Computed values

Compound; Symmetry; System; Method; Remark; Result
Sc3S2; R-3m; (11-20) surface, 5.3 Å film; PBEsol; -; surface energy σ 1.2 J/m^2
Ag3ZnIn3; P63/mmc; -; r2SCAN; -; mean density of states in a window of roughly ±0.4 eV centred on EF 0.307 states/eV per atom
(100) ZnAl surface; P4/nmm, No. 129; 12.7 Å film; optB88-vdW; -; theoretical band gap 0.0 eV
RuCuO4; Pnc2; Sn substituting for Ru, 1 in 4; r²SCAN+rVV10; doubtful: a missing or small moment may come from starting with too little spin, or none; mean density of states in a window of roughly ±0.4 eV centred on EF 0.553 states/eV per atom
Ag3Cu; P4/nmm, No. 129; V_Cu^{0} center, 32-atom cell; SOGGA; -; mean density of states in a window of roughly ±0.4 eV centred on EF 0.293 states/eV per atom
Au8Al; I4/mmm, No. 139; -; r2SCAN; -; mean density of states in a window of roughly ±0.4 eV centred on EF 0.303 states/eV per atom
TiSi2; P3_212, No. 153; Pb_Si center, 1 in 18; HSE06; -; mean density of states in a window of roughly ±0.4 eV centred on EF 0.318 states/eV per atom
La2Ga2Sn; P4/mbm; Al substituting for Sn, 1 in 6; PET-OMat-S (machine-learned potential); -; substitutional energy 0.7 eV
VRuRhZn; F-43m, No. 216; -; r²SCAN+SOC; -; V/N 13 Å³ per atom
InSbSSe2; P3m1; -; revTPSS; -; theoretical lowest direct bandgap 0.519 eV
Ir4Cd3Si; Fmmm; -; HSE06; -; theoretical band gap 0.0 eV
ZnGaAlS4; I-4, No. 82; Au_Zn center, 1 in 5; PBEsol; doubtful: the moment doesn't fit the electron count, so bands are partly filled on this k-mesh; "total spin moment ms of the cell 0.844 Bohr magnetons; highest spin moment of any atom 0.195 Bohr magnetons"
Zr4GaPN2; P-6m2, No. 187; -; r2SCAN; -; mean density of states in a window of roughly ±0.2 eV centred on EF 0.298 states/eV per atom
Pd7Au2; P-31m, No. 162; -; r2SCAN; -; mean density of states in a window of roughly ±0.4 eV centred on EF 1.368 states/eV per atom
(100) BeAg2SnTe4 surface; I-42m, No. 121; 12.1 Å film; r2SCAN; -; surface energy σ 0.5 J/m^2
Ba6Mg6AsP5H6; P31m, No. 157; -; PBEsol; -; V/N 20 Å³ per atom